monoclinic HfO2 in P2_1/c, Ag interstitial, net magnetization 1 μB (q = 0), 0 μB (q = -1) by r²SCAN (remark: one charge is never the lowest (negative U); such energies were too low in their lab check) → vertical defect-to-conduction-band transition energy, initial charge -1 2.15 eV